At the r²SCAN shifted to the HSE06 gap level, NbO(PO4) (Cc, no. 9) shows an index of refraction at 29° to the a-axis for a wavelength of 589 nm of 1.88, a refractive index for 589 nm light polarised parallel to the b-axis of 1.89 and a n(589 nm) at 59° from c of 2.05.
According to r²SCAN+U+rVV10, CsNiFe2Cl8 (C2/m) has a Ni 3d contribution to N(EF) in states per eV per Ni atom of 0.031, a Fe 3d contribution to N(EF) in states per eV per Fe atom of 3.03 and a Cl 3p contribution to N(EF) in states per eV per Cl atom of 0.22.
At the HSE06 level, Y5AsS4 (Immm, no. 71) shows a calculated Eg of 0.0 eV.
According to r²SCAN, Cu3Au8Ga2 (P2/m, no. 10) has a mean Bader atomic volume of copper of 11.1 Å^3, a mean Bader atomic volume of gold of 20.8 Å^3 and a mean Bader atomic volume of gallium of 12.4 Å^3.
At the r²SCAN+rVV10 level, InSnSe2 (R-3m) shows an optical reflectivity R at 450 nm of 56 %, an optical reflectivity R at 550 nm of 48 %, an optical reflectivity R at 633 nm of 47 % and an optical reflectivity R at 650 nm of 46 %.
At the r²SCAN level, V3S4 (P63/m, no. 176) shows a volume-normalized absorption cross section of a small nanosphere in water (400–700 nm) of 12 μm²/μm³ and a volume-normalized absorption cross section of a small nanosphere in water (700–1350 nm) of 5.0 μm²/μm³.
According to r²SCAN, SmSnF7 (P21/c, no. 14) has a Sm 5d orbital occupancy per atom of 0.9, a band center ε_5d − E_VBM of occupied Sm states of -2.19 eV, a Sn 5s orbital occupancy per atom of 0.5, a band center ε_5s − E_VBM of occupied Sn states of -5.59 eV, a Sn 5p orbital occupancy per atom of 0.6 and a band center ε_5p − E_VBM of occupied Sn states of -3.26 eV.
At the r²SCAN with spin–orbit coupling level, Rb2CuP (Cmcm) shows a r2SCAN gap with SOC of 1.31 eV.